DFT results

RbLaAu4O8 in I-4, -3.6% biaxial strain in the (001) plane, other dimensions held by WC (remark: doubtful) → hole effective mass mh* harmonically averaged over directions 3.613 m_e
calcium zinc oxide CaZn3O4 in No. 38 by mBJ (remark: doubtful) → hole effective mass mh* harmonically averaged over directions 1.772 m_e
WSeO6 in P21 by PBEsol (remark: doubtful) → hole effective mass mh* harmonically averaged over directions 1.976 m_e
indium strontium niobium oxide InSr2NbO6 in No. 123 by r2SCAN → hole effective mass mh* harmonically averaged over directions 0.630 m_e
aluminum selenide AlSe in No. 12 by rev-vdW-DF2 → hole effective mass mh* harmonically averaged over directions 0.408 m_e
Al8P3As5 in No. 160, +2% biaxial strain in (0001), no Poisson relaxation by PBEsol → hole effective mass mh* harmonically averaged over directions 0.303 m_e, strain energy per atom 9.852 meV/atom, avg. in-plane stress (+ = tension) 3.503 GPa
scandium copper gallium oxide ScCu2GaO4 in No. 164, (0001) biaxial strain, ε = +1.5% by PBEsol+U (remark: doubtful) → hole effective mass mh* harmonically averaged over directions 3.785 m_e
Hf3Si3N8 in R3 by r2SCAN → hole effective mass mh* harmonically averaged over directions 1.919 m_e